Simulation summary

## a bilayer of GaSe-type In2SSe (S-In-In-Se from the bottom) on InSe in AbbA BaaB stacking, sites lettered from the bottom, anions in capitals, strained to a common lattice
r²SCAN+rVV10 results
remark: not checked against measurements
VB maximum position w.r.t. the vacuum above the slab (at 0.15 of the Γ→K segment): -5.968 eV
layer 1 character of the valence-band maximum (bottom layer = 1): 56 %
layer 2 character of the valence-band maximum (bottom layer = 1): 44 %
E<sub>C</sub>(Γ) − E<sub>vac</sub>,top: -4.391 eV
fraction of the CBM state localized on layer 1 from the bottom: 24 %
fraction of the CBM state localized on layer 2 from the bottom: 76 %

## sapphire (Al<sub>2</sub>O<sub>3</sub>), Ni in an interstitial position (Ni<sub>i</sub>), charge +2, spin 1, about S6 symmetry, nucleus: Ni with 6 O at 1.97 Å and 2 Al at 2.24 Å, part of the defect and with the most spin
DD-PBE0 on HSE06 geometries results
remark: transition-metal guests' couplings missed their lab check; much of the isotropic part may be the PAW potential's error; the orbital term is left out, and may be large
⁶¹Ni isotropic hyperfine coupling constant a<sub>iso</sub>: 78.6 MHz

## amorphous oxide of Ga and Zn in the atomic ratio 1:5, O atom (neighbours Ga at 1.89 Å (which has 4 O), Zn at 1.92 Å (3 O), Zn at 2.06 Å (4 O), Zn at 2.29 Å (4 O); 2.72 Å from the defect) at an O vacancy (charge +2; the missing O was bonded to 1 Ga and 3 Zn; nearest metals Zn at 2.0 Å, Zn at 2.4 Å, Zn at 2.6 Å, Ga at 2.6 Å and Zn at 3.0 Å), broadening = 1 eV, energy calibrated to expt. ZnO peak
r²SCAN with half a core hole results
remark: not checked against measurements; a learned potential made the glass
σ<sub>peak</sub> (O K-edge absorption, 1st of 3 peaks): 1.29 Mb
O K-edge XAS peak cross-section (peak 2 of 3): 1.24 Mb
absolute height of the 3rd of 3 oxygen K-edge absorption peaks: 0.62 Mb

## regular Si-Si bond with added 2 H near the interface of SiO2 on relaxed Si0.5Ge0.5(001), within Si<sub>0.5</sub>Ge<sub>0.5</sub>, 0.7 Å from interface no. 2
r2SCAN meta-GGA results
remark: one site in one model; one charge is only metastable; the same calculation in HSE06 missed its lab check
thermodynamic charge transition level ε(+1/0) referenced to the Si<sub>0.5</sub>Ge<sub>0.5</sub> valence band maximum: -2.58 eV

## Ti_Si at the (111) twin boundary of MnP-type NiSi, area per solute atom of 1.14 nm²
r2SCAN meta-GGA results
remark: not checked against measurements
energy change on moving the solute from a substitutional site in bulk NiSi to the most stable segregation site: -0.43 eV

## Ge(111) with 1 ML on-top Cl (one per top Ge) and 0.8 O/nm² adsorbed, periodic surface cell, 1.25 nm² in area
r²SCAN+rVV10 results
remark: a rebuilt layer, which a real surface needn't reach; this method missed its lab check on level shifts
HOMO level of the slab's upper half relative to vacuum: -6.22 eV
LUMO energy of the top half of the slab with respect to the vacuum level: -5.43 eV

## AlN(10-10), with one OH on each top Al and one H on each top N, band of the antisymmetric deformation of CH3 bonded to Si (6 modes per cell) at the reacting site after the step O-H* + SiMe3(NMe2) → O-SiMe3* + HNMe2, 0.9 nm² cell
r²SCAN+rVV10 results
remark: the product may have lower forms
harmonic wavenumber of the lowest mode in the band: 1433 1/cm
harmonic vibrational frequency of the band's highest mode: 1466 1/cm

## missing oxygen atom in amorphous In-Ga-Mg oxide with In, Ga and Mg in the atomic ratio 1:1:1, mean of the values at the individual sites
r2SCAN meta-GGA results
remark: a learned potential made the glass; probably too shallow; leaves out levels buried in the valence band, so may be too shallow
filled Kohn-Sham defect level relative to the conduction band minimum, charge 0: -1.09 eV

## wurtzite ZnO (P63mc), Ag on Zn's site next to F on O's site, in its lowest form at each charge
DD-r²SCAN results
remark: not checked against measurements
lowest principal value of the force dipole tensor at defect charge q = +1, Fermi level at the top of the valence band (positive when it dilates the crystal): 6.4 eV
elastic dipole tensor, middle principal component, q = +1, E<sub>F</sub> at VBM, positive if the defect expands the lattice: 10.9 eV
most positive principal value of the elastic dipole tensor for charge state +1, Fermi level pinned at the VBM (positive for an expansive defect): 14.8 eV

## Si–N bond scission by NH4⁺/HF2⁻ in water for the Si(OH)3-NHSi(OH)3 cluster model of silicon nitride, 3 further explicit waters, etchant at 1 mol/L, its parts already together, associative path
r²SCAN-D4/SMD//B3LYP-D4 results
remark: this method missed its lab check; ωB97M-V's Si-N barriers are far below those from measured etch rates
free energy of activation ΔG<sub>act</sub> (25 °C, max. rise from reactants or any prior minimum): 41.2 kJ mol⁻¹
log10 of the per-bond transition state theory rate in s⁻¹ at 25 °C with 1 M preformed etchant complex: 5.6

## diamond (C), substitutional Be atom (Be<sub>C</sub>), charge 0, spin 1, about Cs symmetry, nucleus: C with 3 C at 1.50 to 1.52 Å and 1 Be at 1.61 Å, 2.74 Å from the atom with the most spin
r²SCAN on HSE06 geometries results
local spin population from Voronoi analysis: 0.068 electrons

## BaF2 (Fm-3m), fluorite-type structure, in tension along [110], other stresses relaxed
r2SCAN meta-GGA results
remark: past the first instability in r2SCAN
lateral strain ε<sub>lat</sub> parallel to [001] at 17.5% axial extension: -3.6 %
lateral strain ε<sub>lat</sub> parallel to [001] at 20% axial extension: -3.8 %
lateral strain ε<sub>lat</sub> parallel to [001] at 22.5% axial extension: -3.8 %
lateral strain ε<sub>lat</sub> parallel to [001] at 25% axial extension: -3.9 %
lateral strain ε<sub>lat</sub> parallel to [001] at 27.5% axial extension: -3.8 %
lateral strain ε<sub>lat</sub> parallel to [001] at 30% axial extension: -3.7 %

## zinc-blende GaP (F-43m), N on P's site next to S on P's site, charge 0, spin 1/2, about Cs symmetry, nucleus: Ga with 4 P at 2.36 to 2.37 Å, 7.33 Å from the atom with the most spin
DD-PBE0 on HSE06 geometries results
remark: this charge is never the stable one; rough, as it's sensitive to the k-mesh; the isotropic part lacks core polarization
gallium-69 contact hyperfine constant: 95.6 MHz
anisotropic part (A∥ − a<sub>iso</sub>)/2 of the ⁶⁹Ga hyperfine interaction: 2.20 MHz

## hydroxylated monoclinic ZrO2(-111), with 4.5 bridging OH per nm², F atom (bonded to C, and to Zr of the surface) of intact adsorbed octafluorocyclobutane, coverage 0.75 per nm²
r²SCAN on r²SCAN+rVV10 geometries results
ground-state partial charge on F from Bader analysis: -0.67 e
F Bader charge (core-hole state, incl. hole charge): 0.04 e
Bader electrons gained by the adsorbate upon core-hole creation (overestimates the charge transfer): 0.07

## Al<sub>2</sub>O<sub>3</sub>/Al<sub>0.25</sub>Ga<sub>0.75</sub>N(0001) interface with a nearby nitrogen vacancy, 0.9 Å into the Al0.25Ga0.75N from interface 2, the N face, (000-1), of Al0.25Ga0.75N against Al2O3, total charge +2, reaction: H in the N vacancy → the vacancy + H on a nearby anion
HSE06 hybrid DFT results
remark: one path at one site in one model; the products have a lower arrangement; not checked against measurements
reverse barrier: 0.37 eV
reaction energy: 1.58 eV

## the product complex of the gas-phase ligand exchange WHF5 + AlH3 → WH2F4 + AlH2F, singlet
PBE0-D3(BJ)//ωB97X-D3(BJ) results
remark: not checked against measurements
enthalpy relative to the separated reactants at 298 K: -238.4 kJ mol⁻¹